Simulation summary

formula, symmetry, system, method, theoretical energy gap [eV]
TiGe3N5, P3m1, -, r2SCAN meta-GGA, 0.00
triclinic Al2Zr3P8O24F10, No. 2, -, HSE06 hybrid DFT, 6.31
triclinic MgSn18S41 (magnesium tin sulfide), No. 1, -, HSE06 hybrid DFT, 1.76
triclinic Cu2Ge2MoTe5, No. 1, ISPIN = 1, r²SCAN+rVV10, 0.00